Calculated properties

Formula  System  Method  Remark  Result
a-InGaZnO4 at a low density of 5.24 g/cm³  Zn atom (bonded to 4 O at 1.88 to 1.99 Å), defect-free, quenched sample 1  LAK on r2SCAN geometries  such values missed their lab check; a learned potential made the glass  ⁶⁷Zn quadrupolar coupling constant C_Q -21.9 MHz
one H2 molecule on free-standing graphene with a Stone-Wales defect  -  rev-vdW-DF2 on r2SCAN+rVV10 geometries  r2SCAN+rVV10 missed its lab check on the few such cases measured  energy of the physisorbed state relative to the separated adsorbate and surface -0.048 eV
the reaction N2O* → NO* + N* on Ir(111)  -  rev-vdW-DF2  -  length of the breaking N-N bond at the TS 1.82 Å; modulus of the imaginary harmonic frequency of the transition structure on a rigid slab 343 1/cm; q_Bader(ads) at the TS -0.71 e; zero-point vibrational energy correction to the forward reaction barrier -0.03 eV
amorphous In-Ga-Zn oxide (In:Ga:Zn = 5:1:6)  O atom (neighbours Ga at 1.85 Å (which has 4 O), Zn at 2.03 Å (4 O), In at 2.13 Å (5 O); 3.26 Å from the defect) at an O vacancy (charge +2; the missing O was bonded to 3 In; nearest metals In at 2.3 Å, In at 2.5 Å, In at 3.0 Å, In at 3.2 Å and In at 3.3 Å)  HSE06 ΔSCF on r2SCAN geometries  not checked against measurements; a learned potential made the glass; includes a lasting rearrangement of the glass; without the cell's charged background, about 0.2 eV higher per unit of positive charge  EB(O 1s) − ⟨EB(O 1s, defect-free film)⟩ -0.06 eV
interstitial fluorine in amorphous indium gallium zinc oxide (In:Ga:Zn = 1:3:6)  at a site where it rests at charge -1 as a fluoride ion, with F bonded to In at 2.11 Å, Zn at 2.16 Å, Zn at 2.26 Å, Fermi level at the conduction band minimum, against ½F2  DD-PBE0  a learned potential made the glass; not checked against measurements; one site in one model  E_f (q = -1) -3.80 eV
gas-phase dissociation BMeCl → BMe + Cl  -  CCSD(T)//ωB97X-D3(BJ)  not checked against measurements  BDE at 0 K 3.93 eV
free pair of neutral cadmium and iodine atoms  lowest electronic state found, spin-unrestricted  scalar-relativistic r2SCAN  -  net number of unpaired electrons at 1.4 Å 1; net number of unpaired electrons at 1.5 Å 1; net number of unpaired electrons at 1.6 Å 1; net number of unpaired electrons at 1.8 Å 1; net number of unpaired electrons at 2 Å 1; net number of unpaired electrons at 2.2 Å 1
Si-Si bond oxidation by peracetic acid in water (Si cluster model SiH(OH)2-SiH3)  3 further explicit waters, etchant at 1 mol/L, multistep oxidation  LC-ωPBE-D3(BJ)/SMD//B3LYP-D4  this method missed its lab check; in ωB97M-V/SMD it lies below a neighboring minimum, so is no barrier from that side  G_rel of the Si–O bond-forming, H-transfer transition state TS1 (25 °C, zero at separated reactants) 62.0 kJ/mol